- cubic Ta₂Co₆B (Fm-3m, cubic), (111) face, 12.7 Å film: r²SCAN density of states within about 0.2 eV of the Fermi energy 0.495 states/eV per atom, near-EF spin polarization -45.46 %, largest single-site spin moment (m_max) 1.029 Bohr magnetons
- tetragonal RbCl₂ (I4/mmm, tetragonal), (100) face, 6.7 Å film: r2SCAN+SOC (remark: doubtful: it includes the strain energy of another functional's geometry) surface energy per unit area 0.28 J/m²
- tetragonal La₄AsTe₇ (P-4m2, tetragonal), neutral Te self-interstitial, 24-atom cell: r²SCAN largest displacement magnitude among host-lattice atoms 0.596 Å
- MgIn8 (I4/mmm), (001) surface, 9.8 Å film: BEEF-vdW WF 4.00 eV
- tetragonal Ag₄Cu (P4/mmm, tetragonal), (101) face, 8.4 Å film: GGA-PBEsol surface energy per unit area 1.26 J/m²
- MgLa₂Ga₂, slab model of the (100) surface, about 8 Å thick (on the ordered crystal's own axes), with Si for the outermost Ga: DFT-LDA density of states within about 0.2 eV of the Fermi energy 0.796 states/eV per atom
- TlSbF6 (C2/m), (100) surface, 7.6 Å film: HSE (remark: doubtful: it includes the strain energy of another functional's geometry) surface energy per unit area 0.05 J/m²
- VCl3 (C2/m), sheet, 2 layers: HSE06+D3(BJ) net magnetic moment μ 0.50 μ_B/atom